{"compound": "CoRuAgCu", "space_group": "Pmm2, #25", "method": "LDA", "net spin moment [μB per atom]": 0.5}
{"compound": "HfO3", "space_group": "Cmcm", "method": "rev-vdW-DF2", "electron effective mass [m_e]": 1.00}
{"compound": "Na2TlSbO4", "space_group": "I-42m, #121", "method": "r2SCAN", "mean atomic volume [Å³/atom]": 17}
{"compound": "Ti4MoWNi2", "space_group": "P4/mmm", "method": "r2SCAN", "ΔHf [eV/atom]": -0.2}
{"compound": "Ti3Sn", "space_group": "Pm-3m, #221", "system": "on the lattice of Sc3Sn", "method": "r2SCAN", "net spin moment [μB per atom]": 1.3}
{"compound": "RbRuTe2", "space_group": "C2/c", "system": "at 1.5 GPa", "method": "r2SCAN", "a-axis length [angstrom]": 7.427, "b lattice parameter [angstrom]": 12.47, "lattice parameter c [angstrom]": 5.999, "crystal density [g/cm³]": 5.808, "mean nearest-neighbour (NN) spacing [angstrom]": 2.794, "Te-site bond length averaged over the 2 nearest neighbours [angstrom]": 2.537}
{"compound": "carbon diselenide (CSe2)", "space_group": "P42/mnm, #136", "method": "TASK", "remark": "doubtful", "hole effective mass (harmonic mean over directions) [m_e]": 1.224}
{"compound": "Ta2FeSi2", "space_group": "P4/mbm, #127", "system": "at 8 GPa", "method": "LDA", "calculated band gap [eV]": 0.0}
{"compound": "CuAs2O4", "space_group": "P42/mbc", "system": "+1.5% biaxial strain in the (110) plane", "method": "PBE0", "largest local magnetic moment (spin contribution) [μB]": 0.747}
{"compound": "dicobalt germanide (Co2Ge)", "space_group": "Pnma, #62", "system": "+1.6% uniaxial strain along [010]", "method": "SOGGA", "electronic DOS in a window of about ±0.4 eV centered on the Fermi energy [states/eV per atom]": 1.083, "spin polarisation near the Fermi level [%]": -22.10, "largest local magnetic moment (spin contribution) [μB]": 0.645}
{"compound": "Ga4B3As7", "space_group": "R3m, #160", "system": "-2% biaxial strain in the (0001) plane", "method": "HSE06", "calculated minimum direct band gap [eV]": 1.240, "energy relative to the unstrained structure [meV/atom]": 10.10, "mean in-plane normal stress in the tension-positive convention [GPa]": -4.440}
{"compound": "NbMo5", "space_group": "Cmmm, #65", "method": "vdW-DF3-opt1", "electronic DOS in a window of about ±0.2 eV centered on the Fermi energy [states/eV per atom]": 0.553}
{"compound": "C7H3F2N", "space_group": "P21/m, #11", "system": "at 2 GPa", "method": "DSH", "calculated minimum direct band gap [eV]": 5.987}
{"compound": "CrPt9Au2", "space_group": "P4/mmm, #123", "method": "MACE-MPA-0 (machine-learned potential)", "ΔHf [eV/atom]": -0.1}
{"compound": "MoRh", "space_group": "P4/mmm, #123", "system": "-1.6% biaxial strain in the (001) plane", "method": "OFR2", "calculated band gap [eV]": 0.0, "expt.": "unstrained MoRh (phase not stated): band gap = 0 eV (a metal, no gap)"}
{"compound": "Pt5Cu3", "space_group": "R-3m, #166", "method": "PBEsol", "ΔHf [eV/atom]": -0.1}
{"compound": "SnGe2STe2", "space_group": "P-3m1, #164", "method": "LDA", "remark": "doubtful: it includes the strain energy of another functional's geometry", "ΔHf [eV/atom]": -0.2}
{"compound": "KLiMg3O4", "space_group": "Cm, #8", "method": "GW (G₀W₀@r²SCAN)", "calculated band gap [eV]": 5.9}
{"compound": "Hf2TaVS8", "space_group": "P3m1, #156", "system": "on the lattice of Hf2TaZrS8", "method": "r2SCAN", "spin polarisation near the Fermi level [%]": 49.17, "largest local magnetic moment (spin contribution) [μB]": 1.355}
{"compound": "TaMoNiAl", "space_group": "F-43m, #216", "system": "+0.75% uniaxial strain along [001]", "method": "SevenNet-0 (machine-learned potential)", "energy relative to the unstrained structure [meV/atom]": 0.127, "uniaxial stress (tension positive) [GPa]": 0.356}
{"compound": "Hf2TiGeO8", "space_group": "Cmmm, #65", "method": "evGW0@PBEsol", "calculated minimum direct band gap [eV]": 4.010}
{"compound": "MgBeZn2O4", "space_group": "I-42m, #121", "method": "PBEsol", "a-axis length [angstrom]": 4.399, "lattice parameter c [angstrom]": 8.576, "crystal density [g/cm³]": 4.565, "mean nearest-neighbour (NN) spacing [angstrom]": 1.784}
{"compound": "murdochite-type Mg6MnO8", "method": "PBEsol", "mean atomic volume [Å³/atom]": 10}
{"compound": "ScAg2GaS4", "space_group": "C2", "system": "C2 order", "method": "PET-MAD-S 1.6 (machine-learned potential)", "mean atomic volume [Å³/atom]": 23}
{"compound": "Ge3Cl2Br4", "space_group": "P-3m1, #164", "system": "+3.6% biaxial strain in the (0001) plane, other dimensions held", "method": "HLE17", "calculated band gap [eV]": 3.0}
{"compound": "tetragonal zirconium oxide", "system": "+1.5% shear strain between [100] and [001]", "method": "TASK", "remark": "doubtful", "hole effective mass (harmonic mean over directions) [m_e]": 1.681}
{"compound": "mixed-valence perovskite CsAuBr3", "system": "-1.6% biaxial strain in the (001) plane", "method": "PBEsol", "energy relative to the unstrained structure [meV/atom]": 3.135, "mean in-plane normal stress in the tension-positive convention [GPa]": -0.958}
{"compound": "K2HgF6", "space_group": "Fm-3m, #225", "method": "PET-MAD-S 1.6 (machine-learned potential)", "polycrystalline P-wave velocity [km/s]": 2.838, "isotropic aggregate VS [km/s]": 1.435, "Debye characteristic temperature from elastic data [K]": 189.7}
{"compound": "ordered TiTe1.25S0.75", "space_group": "Cm, #8", "method": "rVV10", "mean atomic volume [Å³/atom]": 25}
{"compound": "Mg2MnWO6", "space_group": "P21/c", "system": "spins ferromagnetic", "method": "GAM", "largest local magnetic moment (spin contribution) [μB]": 4.508}
{"compound": "CdGeS2", "space_group": "P4/mmm, #123", "system": "on the lattice of MgGeS2", "method": "LDA (VWN)", "electronic DOS in a window of about ±0.2 eV centered on the Fermi energy [states/eV per atom]": 0.098}
{"compound": "PbBeZn2S4", "space_group": "P3m1", "system": "on the lattice of PbBeZn2Se4", "method": "HLE17", "hole effective mass (harmonic mean over directions) [m_e]": 0.679}